Simulation summary

Formula & Symmetry & System & Theory & Remark & Result \\
\hline
cluster of 5 Ru atoms on Si(111) with each top Si atom bonded to one CH$_{3}$ & - & most stable cluster geometry obtained, surface reaction not included & rev-vdW-DF2 & the same calculation in r2SCAN+rVV10 missed its lab check; may include a change of the surface itself; an atom lies within the surface; includes the cost of raising sunken adatoms to the surface & energy released per atom when isolated adatoms aggregate into the cluster (positive if exothermic) -1.31 eV; energy to remove one atom from the cluster as an isolated adatom 0.12 eV \\
1T-HfSe$_{2}$ (monolayer, free-standing), defect: F adatom & - & - & rev-vdW-DF2 & depends on the cell's size; not checked against measurements & binding energy of the free neutral atom to the sheet (positive if bound) 3.58 eV \\
amorphous HfO2 with 6.7 OH per nm² & - & (cyclopentadienyl)trimethoxohafnium adsorbed on a full inhibitor layer of bis(dimethylamino)dimethylsilane (bound by SiMe2(NMe2)2 + H* → SiC4H12N* + C2H7N; 1.7 per nm²), 1.19 nm² cell, gas at 10 Pa & transition-state theory on ωB97M-V//r²SCAN+rVV10 & not checked against measurements; one patch of a glass that a learned potential made; with estimated vibrations & log10 of the equilibrium fractional coverage by the intact molecule at 250 °C, ignoring reactions -6.2 \\
clean (0001)-oriented α-Al$_{2}$O$_{3}$ surface & - & C atom (bonded to 3 H and Si; one of 3 alike) of intact adsorbed SiMe3Cl, coverage = 0.73/nm2 & r²SCAN on r²SCAN+rVV10 geometries & at best metastable, as a reacted form is lower & ground-state partial charge on C from Bader analysis -0.85 e; Bader charge of C with the core hole (hole charge included) -1.46 e; core-hole-induced increase in the adsorbate's Bader electron count (overestimates CT) 0.06; range of initial-state C 1s core-level shifts among like atoms (max − min) 0.43 eV \\
fcc Rh(111) under a graphene monolayer & - & 100 Å² surface cell & r²SCAN + Boltzmann transport & this method missed its lab check & diffuse scattering fraction 1 - p (0 for specular scattering) 0.647; thickness-normalized surface resistivity contribution, Δρ·t per surface, thick film 3.36 μΩ cm nm \\
interstitial N at a high-Σ asymmetric grain boundary in bcc Mo (Σ75, (3 -4 0)/(2 -11 10), 52.2°) & - & stability rank 76 (of 147 sites, from the most stable down) by ML interatomic potential, 0.67 solute atoms per nm² of area & PBEsol + Landauer transport & the same calculation in r2SCAN missed its lab check on pure metals' clean boundaries & excess specific resistance relative to the clean boundary 0.018 fΩ m²; ASR (area-specific resistance) 0.924 fΩ m²; mean electron reflectance with the (3 -4 0) grain as the incident side 53.3 %; mean electron reflectance with the (2 -11 10) grain as the incident side 52.6 %; Landauer conductance per unit area 0.5725 ×10¹⁵ S/m² \\
gas-phase dissociative ionization e⁻ + Ir(NMe2) → Ir + NMe2⁺ + 2 e⁻ & - & - & PBE0-D3(BJ)//ωB97X-D3(BJ) & not checked against measurements; a ground state's spin is unsure; the ion is taken intact, though it has a lower isomer & thermodynamic threshold (T = 0 K) 11.41 eV \\
OH adsorbed on chlorinated rutile TiO2(110), with 2.6 terminal Cl and 2.6 bridging Cl per nm² & - & coverage 0.87 per nm², intact & HSE06-D3//r²SCAN+rVV10 & not checked against measurements; depends on the slab's thickness; a bond of the surface opens & binding energy to the surface (negative if bound) -2.19 eV \\
alpha-quartz SiO2 & P3221 & B on Si's site next to interstitial Cu, charge +1, C1 symmetry & PBEsol at r²SCAN's lattice & - & average distance between the defect B atom and 2 neighboring O atoms 1.407 Å \\
aqueous C2H3N & - & singlet; ligand, in any protonation state: acetonitrile & B3LYP-D4/C-PCM with no outer waters & - & ZPVE 117.6 kJ mol⁻¹ \\
Hf single atom + V_Se(top) in free-standing 1H-WSe$_{2}$ monolayer & - & adsorption site on approach from below & r²SCAN+rVV10 & this method missed its lab check & z (mid-plane of the sheet = 0) -3.41 Å \\
gas-phase ion-pair formation e⁻ + BMe2(NH2) → BMe2⁺ + NH2⁻ + e⁻ & - & - & r²SCAN-D4//ωB97X-D3(BJ) & not checked against measurements & thermodynamic threshold (T = 0 K) 11.07 eV \\